Simulation summary

According to an independent-particle absorption spectrum (r2SCAN, shifted to HSE06's gap), KN3 (potassium nitride) (C2/m, monoclinic) (gap: HSE06, wavelength: 589, thickness: 500) (remark: on HSE06's gap) has an optical absorption coefficient α at 589 nm of 0.00 per μm, a photovoltaic efficiency limit for an absorber thickness of 500 nm of 0.0 %, an index of refraction n for 589 nm light of 1.76 and a Δn(589 nm) of 0.828. As measured, KN3 (I4/mcm) has a size of the birefringence of 0.14 (at 589 nm, approximate value). At the r2SCAN with independent particles and HSE06's gap level, KBr2F (Pmc21) (gap: HSE06, wavelength: 589, thickness: 500) shows an optical absorption coefficient α at 589 nm of 0.00 per μm, a photovoltaic efficiency limit for an absorber thickness of 500 nm of 0.5 %, an ε_∞ (IPA) of 3.20 and a constringence of 16.3. According to an independent-particle absorption spectrum (r2SCAN, shifted to HSE06's gap), rhombohedral AlLaO3 has an optical absorption coefficient α at 589 nm of 0.00 per μm, a Δn(589 nm) of 0.012 and a calculated absorption onset relative to the band gap of 0.50 eV. According to an independent-particle absorption spectrum (r2SCAN, shifted to HSE06's gap), elpasolite Cs2F6KLu (gap: HSE06, wavelength: 589, thickness: 500) (remark: on HSE06's gap) has an optical absorption coefficient α at 589 nm of 0.00 per μm, a photovoltaic efficiency limit for an absorber thickness of 500 nm of 0.0 %, an index of refraction n for 589 nm light of 1.47, a Δn(589 nm) of 0.000 and a constringence of 102.5. At the r2SCAN with independent particles and HSE06's gap level, Ba15Be4O12Te7 (R-3m) shows an optical absorption coefficient α at 589 nm of 0.00 per μm. At the an independent-particle absorption spectrum (r2SCAN, shifted to HSE06's gap) level, Cs2OsWO8 (cesium osmium tungsten oxide) (I-42m, tetragonal) (gap: HSE06, wavelength: 589, thickness: 500) (remark: on HSE06's gap) shows an optical absorption coefficient α at 589 nm of 0.00 per μm, a photovoltaic efficiency limit for an absorber thickness of 500 nm of 14.5 %, an index of refraction n for 589 nm light of 2.19 and a Δn(589 nm) of 0.200. At the an independent-particle absorption spectrum (r2SCAN, shifted to HSE06's gap) level, LuAl3O6 (lutetium aluminum oxide) (R3, rhombohedral) shows an optical absorption coefficient α at 589 nm of 0.00 per μm, a Δn(589 nm) of 0.033 and a calculated absorption onset relative to the band gap of 0.11 eV.